Computed values

Crystal; Case; Method; Mean N–Mo distance (defect N to 3 Mo neighbours) [Å]
2H-molybdenum(IV) sulfide; sulfur-site chlorine next to sulfur-site nitrogen, 2H polytype, at the measured lattice, charge -1, Cs symmetry; RPBE; 1.997